compound & space group & system & theory & remark & result & measured \\
\hline
Ti12Zn3Sn & Im-3m & - & MACE-MPA-0 (machine-learned potential) & - & bulk modulus 99 GPa & - \\
MgZr3 & Pmmn & - & r2SCAN-L & - & electronic density of states near the Fermi level (within about 0.4 eV) 1.102 states/eV per atom & - \\
TaAl & I4_1/amd & - & r²SCAN & - & electronic density of states near the Fermi level (within about 0.4 eV) 0.536 states/eV per atom & - \\
Sc6PtCu5 & Cmmm & Pt_Cu⁰ center (site 1 of 3), 36-atom cell, μ_i = μ_i(pure element) & r²SCAN & - & ΔE_f -2.2 eV & - \\
Cu2ZnGeS3Te & Cm & neutral Zn-on-Te antisite, 32-atom cell, from the pure elements & optPBE-vdW & doubtful: it includes the strain energy of another functional's geometry & ΔE_f 1.0 eV & - \\
InSbCl6 & P312 & O_i⁰ center, 24-atom cell, μ_i = μ_i(pure element) & r2SCAN+D3(BJ)-ATM & doubtful: it includes the strain energy of another functional's geometry & ΔE_f 0.6 eV & - \\
Sc5SiSe4S & C2/m & - & MACE-MPA-0 (machine-learned potential) & - & bulk modulus 63 GPa & - \\
Ta2Co & I4/mcm & Sb_Ta center, 1 out of 16 & HSE06 & - & substitutional energy 0.3 eV & - \\
Rh4CoNi5 & C2/m & (100) surface, 6.4 Å film & HSE06 & - & calculated bandgap 0.0 eV & - \\
TiPt2Al (110) surface & P4/mmm & thickness t = 4.0 Å & MS-B86bl & - & electronic density of states near the Fermi level (within about 0.2 eV) 0.729 states/eV per atom & - \\
rock-salt LuS & - & - & SOGGA & - & electronic density of states near the Fermi level (within about 0.4 eV) 0.372 states/eV per atom & - \\
B2 TiCo & Pm-3m & Bi substituting for Co, 1 in 16 & v2-sregTM & - & electronic density of states near the Fermi level (within about 0.4 eV) 0.836 states/eV per atom; spin polarization around the Fermi energy 57.92 %; M_tot per cell 16.09 Bohr magnetons; largest atomic spin magnetic moment 1.284 Bohr magnetons & - \\
PdNi4 & - & (110)-oriented film, slab thickness ca. 9 Å, Miller indices {100} referred to the underlying cubic lattice & HSE06 & - & calculated bandgap 0.0 eV & - \\
Ir4Co2Ru3 & Immm & - & PBEsol+DMFT & - & largest long-lived d-shell local moment in the paramagnetic state 0.293 Bohr magnetons; max. instantaneous d moment 1.567 Bohr magnetons; QP mass enhancement 1.277 & - \\
CdHgZnS3 & P2_1 & Sn_Hg center, 1 out of 6 & HISS & - & calculated max. energy gap near E_F 1.380 eV; calculated E_LUMO − E_HOMO 1.380 eV & - \\
Cd4OSe2S & Pc & - & r²SCAN & - & mean atomic volume 24 Å^3/atom & - \\
La3InSn3 & P-1 & Va_La⁰ center (8-fold site), 28 atoms/cell & PBEsol & - & electronic density of states near the Fermi level (within about 0.4 eV) 0.687 states/eV per atom & - \\
MnAl & P4/mmm & - & LDA & - & electronic density of states near the Fermi level (within about 0.4 eV) 0.683 states/eV per atom; spin polarization around the Fermi energy -32.06 %; largest atomic spin magnetic moment 2.137 Bohr magnetons & MnAl (τ, P4/mmm): ordered moment = 1.94 μB (for Mn) \\
Lu2TaNbO8 & P2 & Ti_Lu center (site 2 of 2), 1 out of 4 & r²SCAN & - & M_tot per cell 1 Bohr magnetons; largest atomic spin magnetic moment 0.678 Bohr magnetons & - \\
Cd2Hg2ZnSe5 & I-4m2 & (100) surface, 6.4 Å film & HSE06 & - & E_surf 0.3 J m⁻² & - \\
Hf2CrN3 (001) surface & Immm & thickness t = 9.2 Å & HSEsol & - & net spin moment 0.6 μB per atom & - \\
MgAu5As & P4/mmm & neutral Au vacancy (10-fold site), 28-atom cell, from the pure elements & LDA & doubtful: it includes the strain energy of another functional's geometry & ΔE_f 0.9 eV & - \\
ZrWN2 & P-6m2 & Hf_Zr center, 1 out of 8 & PET-OMat-S (machine-learned potential) & - & substitutional energy -0.2 eV & - \\
Sr3Ca5LuAs6 & C2/m & near configuration & HSE06 & - & calculated max. energy gap near E_F 1.919 eV & - \\
Ag2CdGeSeTe3 & Cm & - & SevenNet-0 (machine-learned potential) & - & Voigt–Reuss–Hill shear modulus 8.62 GPa; modulus of elasticity (Hill average) 24.08 GPa; isotropic Poisson ratio (VRH) 0.397; isotropic aggregate V_P 2.990 km s⁻¹; shear sound speed (polycrystalline) 1.235 km s⁻¹; Θ_D (elastic) 131.5 K & - \\
LaYAgCu & P4mm & - & HSE06 & doubtful & ⟨v_F⟩ 5.025 10⁵ m/s & - \\
Sn5Te6 (110) surface & C2/m & thickness t = 12.4 Å & HSE06 & - & E_vac − E_F 4.8 eV & - \\
BiAlTe3 & P21/m & (010) surface, 12.4 Å film & r2SCAN+D3(BJ)-ATM & - & ionization potential 5.4 eV & - \\
Ta3TiMo2Pt2 & I4mm & - & EAM (force field) & - & Voigt–Reuss–Hill shear modulus 62.34 GPa; modulus of elasticity (Hill average) 169.0 GPa; largest normal-mode wavenumber at the simulation cell's Brillouin-zone center 246.0 cm⁻¹; isotropic Poisson ratio (VRH) 0.356; isotropic aggregate V_P 4.398 km s⁻¹; shear sound speed (polycrystalline) 2.082 km s⁻¹ & - \\
CoPtCu4 (10-10) surface & P-3m1 & thickness t = 4.5 Å & HSE12s & - & calculated bandgap 0.0 eV & - \\
In4Ga2AsSb5 & P3m1 & Hg_In center (site 2 of 4), 1 out of 12 & LDA & doubtful & M_tot per cell 0.000 Bohr magnetons; largest atomic spin magnetic moment 0.000 Bohr magnetons & - \\
Pt7Ag5 & P2/m & Ag_Pt⁰ center (next to 5 Ag and 7 Pt), 24 atoms/cell & r²SCAN & - & electronic density of states near the Fermi level (within about 0.4 eV) 0.711 states/eV per atom & - \\